| formula | symmetry | case | theory | result | observed |
|---|---|---|---|---|---|
| NaLiTa2O6 | R3 | - | GGA-PBEsol | lattice parameter a 5.345 Å; c lattice constant 13.74 Å | - |
| LaSn4 | Cmcm | - | MACE-MPA-0 (machine-learned potential) | volume 28.1 Å3/atom | - |
| γ-LiAlO2 | - | (001) slab, slab thickness = 4.7 Å | PBE+D3(BJ) | electron affinity χ 2.56 eV | - |
| MgHf2N3I | P4/mmm | (110) slab, slab thickness = 6.7 Å | DFT-LDA | E_vac − E_VBM 4.86 eV | - |
| PbCdSSe | R3m | - | BLYP | orientationally averaged effective hole mass (harmonic average) 0.322 m0 | - |
| InGa2PAs2 | P3m1 | (11-20) slab, slab thickness = 4.0 Å | HSE | computed electronic band gap 2.39 eV | - |
| t-HfO2 | - | neutral missing Hf atom, simulation box of 24 atoms | HSE06@PBE | computed maximum gap around the Fermi energy 3.605 eV; computed highest occupied to lowest unoccupied eigenvalue gap 1.500 eV; total spin moment ms of the cell 4 μB; highest spin moment of any atom 0.412 μB | undoped HfO2 (phase not stated): band gap 5.8 eV (approximate) |
| ε-MoO3 | - | isolated sheet, number of layers: 1 | rev-vdW-DF2 | heat of formation -2.05 eV/atom | - |